First-principles data

Na3TeF (Pm-3m), +0.5% (001) biaxial strain
functional: DFT-LDA
remark: doubtful
hole effective mass (harmonic mean over directions): 0.731 m_0